Relaxed structures from a DFT study of Be on Ga's site next to Sc on Ga's site in GaN (P63mc)

They can include metastable forms, forms that only their symmetry keeps from distorting, and reference structures, such as a clean host or a free molecule. Many lattices were held, and may come from another functional. Learned potentials proposed many of the starting structures, and made any amorphous part.

A supercell with the defect (1 Be, 76 Ga, 78 N and 1 Sc atoms, charge -1), relaxed in r2SCAN:
156
Lattice="11.1438 -2.7574 5.1846 -1.592 -8.2721 10.3692 6.3679 -5.5148 -10.3692" pbc="T T T"
N 7.957 -6.438 -8.415
Ga 6.363 -7.357 -7.77
N 6.361 -7.361 -5.818
N 9.54 -7.355 -5.822
N 12.702 -7.357 -5.824
N 4.771 -4.598 -5.821
Ga 9.539 -9.194 -5.178
Ga 4.773 -6.437 -5.178
Ga 7.948 -6.44 -5.178
Ga 11.126 -6.434 -5.181
Ga 6.343 -9.202 -5.131
N 6.272 -9.24 -3.197
N 9.53 -9.197 -3.225
N 12.729 -9.195 -3.228
N 15.913 -9.196 -3.23
N 4.775 -6.43 -3.23
N 7.945 -6.445 -3.227
N 11.135 -6.437 -3.228
N 3.184 -3.673 -3.232
N 6.368 -3.676 -3.236
Ga 7.896 -10.104 -2.598
Ga 11.128 -10.111 -2.591
Ga 14.324 -10.118 -2.583
Be 4.778 -10.048 -2.584
Ga 6.343 -7.4 -2.597
Ga 9.538 -7.359 -2.592
Ga 12.731 -7.356 -2.591
Ga 15.921 -7.351 -2.594
Ga 4.776 -4.599 -2.596
Ga 7.953 -4.604 -2.594
N 4.777 -9.975 -0.797
N 6.481 -12.927 -0.675
N 7.962 -10.111 -0.638
N 11.147 -10.109 -0.637
N 14.329 -10.12 -0.632
N 9.555 -7.351 -0.637
N 12.737 -7.355 -0.637
N 3.171 -7.321 -0.638
N 6.382 -7.324 -0.64
N 4.783 -4.593 -0.64
N 7.968 -4.586 -0.641
N 11.147 -4.597 -0.642
N 3.201 -1.858 -0.639
Sc 4.778 -11.901 -0.122
Ga 8 -11.953 -0.006
Ga 11.171 -11.948 0.008
Ga 3.208 -9.173 -0.046
Ga 6.348 -9.174 -0.046
Ga 9.549 -9.193 -0.003
Ga 12.743 -9.197 0.006
Ga 4.778 -6.432 -0.007
Ga 7.964 -6.424 -0.003
Ga 11.146 -6.435 0.001
Ga 14.327 -6.431 -0.001
Ga 3.19 -3.687 0.001
Ga 6.373 -3.676 0
Ga 1.613 -0.938 -0.004
Ga 14.359 -11.959 0.054
N 3.187 -9.189 1.933
N 6.367 -9.19 1.933
N 9.556 -3.671 1.947
N 9.548 -14.706 1.953
N 7.973 -11.952 1.953
N 11.17 -11.953 1.961
N 14.426 -11.997 1.989
N 4.778 -11.942 1.987
N 9.557 -9.193 1.953
N 12.749 -9.202 1.956
N 1.584 -6.43 1.959
N 4.776 -6.432 1.951
N 7.964 -6.43 1.953
N 11.149 -6.434 1.955
N 3.181 -3.679 1.956
N 6.367 -3.676 1.954
Ga 6.371 -12.866 2.593
Ga 9.57 -12.866 2.593
Ga 12.801 -12.861 2.587
Ga 14.35 -10.158 2.589
Ga 4.777 -10.103 2.594
Ga 7.957 -10.108 2.579
Ga 11.153 -10.114 2.591
Ga 3.181 -7.355 2.582
Ga 6.369 -7.356 2.581
Ga 9.555 -7.352 2.589
Ga 12.743 -7.362 2.591
Ga 1.583 -4.591 2.603
Ga 4.773 -4.596 2.593
Ga 7.964 -4.589 2.591
Ga 11.146 -4.588 2.589
Ga 3.182 -1.838 2.594
Ga 6.368 -1.834 2.591
N 14.218 -15.683 4.51
N 9.553 -12.866 4.55
N 12.737 -12.867 4.549
N 1.594 -10.108 4.538
N 7.957 -10.11 4.539
N 11.142 -10.108 4.546
N 3.183 -7.353 4.538
N 6.363 -7.36 4.539
N 9.551 -7.355 4.543
N 12.732 -7.346 4.545
N 4.766 -4.598 4.548
N 7.942 -4.616 4.544
N 11.142 -4.592 4.545
N 6.372 -12.872 4.551
N 4.776 -10.105 4.552
N 1.579 -4.589 4.552
Ga 12.701 -14.71 5.178
Ga 4.775 -11.951 5.176
Ga 7.96 -11.947 5.186
Ga 11.151 -11.948 5.184
Ga 3.182 -9.188 5.185
Ga 6.369 -9.193 5.19
Ga 9.55 -9.194 5.184
Ga 12.73 -9.183 5.187
Ga 1.592 -6.429 5.182
Ga 4.774 -6.438 5.182
Ga 7.953 -6.445 5.184
Ga 11.142 -6.431 5.183
Ga 6.359 -3.681 5.186
Ga 9.529 -3.694 5.181
N 12.728 -14.707 7.136
N 7.957 -11.947 7.142
N 11.141 -11.944 7.141
N 3.185 -9.189 7.139
N 6.373 -9.19 7.144
N 9.549 -9.192 7.134
N 1.607 -6.43 7.128
N 4.783 -6.435 7.136
N 7.961 -6.437 7.133
N 11.14 -6.434 7.133
Ga 9.549 -12.868 7.775
Ga 12.741 -12.864 7.764
Ga 1.59 -10.105 7.776
Ga 4.777 -10.111 7.775
Ga 7.966 -10.107 7.793
Ga 11.134 -10.105 7.792
Ga 9.551 -7.355 7.784
Ga -0.001 -7.326 7.753
Ga 3.187 -7.346 7.778
Ga 6.375 -7.349 7.788
N 4.782 -10.111 9.727
N 7.976 -10.098 9.749
N 11.133 -10.1 9.748
N 3.223 -7.354 9.731
N 9.556 -7.356 9.719
N 6.391 -7.347 9.736
Ga 7.967 -11.94 10.368
Ga 11.144 -11.945 10.366
Ga 3.19 -9.192 10.369
Ga 6.371 -9.185 10.369
Ga 9.555 -9.157 10.451
N 11.143 -11.944 12.315
N 6.355 -9.187 12.314
N 9.554 -9.084 12.412
Ga 7.964 -10.083 12.937
